Computed values

BeB2C2 [Cc]; hybrid DFT (HSE06); computed direct gap E_g^dir 2.30 eV
LaMgAsS4 [C2, No. 5]; r²SCAN+rVV10; mean atomic volume 22 Å^3/atom
HfW2O6 [P21/c]; DFT (r2SCAN); density 10.39 g/cc; E_compound − E_competing phases 40 meV/atom; cohesive energy of the solid 7.00 eV atom⁻¹; density of states at the Fermi energy 0.08 per eV per atom
W2O5 [C2/c]; r²SCAN+U; modulus of rigidity 73 GPa; E-modulus 185 GPa